Calculated properties

formula & space group & method & result \\
\hline
tetragonal CuFe2InSe4 & #121 & r2SCAN & average spin moment ms per Fe site including the moments it induces 3.74 Bohr magnetons \\
orthorhombic Ag2Cl6Ni & #58 & r2SCAN & average spin moment ms per Ni site including the moments it induces 1.76 Bohr magnetons \\
triclinic Cl6In2LiTi & #2 & r²SCAN+U & average spin moment ms per Ti site including the moments it induces 1 Bohr magnetons \\
monoclinic CrSbO4 (chromium antimonate) & #14 & r²SCAN+U & average spin moment ms per Cr site including the moments it induces 3 Bohr magnetons \\